Calculated properties

| Crystal | Symmetry | Case | Functional | γ_surf [J m⁻²] |
|---|---|---|---|---|
| CaPtIn | Pnma | (100) surface, ending in Ca over In | r²SCAN | 0.99 |
| lanthanum yttrium sulfide (LaY₃S₆) | P2₁/m | (001) surface, S termination above YS | r²SCAN | 0.94 |
| BiIn3S6 | P21/m | (10-1) surface, ending in S over In and S | r2SCAN+rVV10 | 0.74 |
| ordered Mg₀.₅Zn₀.₅Ir₂Ga | P4/mmm | (001) surface, a half-occupied layer of MgGa termination above 2 Ir | r²SCAN | 2.32 |
| NaPTeO5 | P-1 | (10-1) surface, ending in Na over O | r²SCAN | 0.39 |
| zirconium niobium oxide (ZrNbO₄) | C2/m | (010) surface, ZrNbO₄ termination above ZrNbO₄ | r²SCAN | 0.93 |
| zinc tin selenide (Zn₂SnSe₄) | I4̄2m | (101) surface, Se termination above Zn | r2SCAN+rVV10 | 0.45 |
| intermetallic ScCo₂ | Fd3̄m | (110) surface, a half-occupied layer of Co termination above ScCo | r²SCAN | 2.16 |
| Zr₂CO | R3̄m | (101̄4) surface, Zr₂CO termination above Zr₂CO | r²SCAN | 1.69 |
| zirconium sulfide (Zr₂₁S₈) | I4/m | (100) surface, Zr termination above S | r²SCAN | 1.71 |
| yttrium carbide (Y₄C₃) | I4̄3d | (100) surface, a half-occupied layer of C termination above 2 Y | r²SCAN | 1.38 |
| tetragonal germanium phosphide | I4mm | (100) surface, GeP termination above GeP | r²SCAN | 0.37 |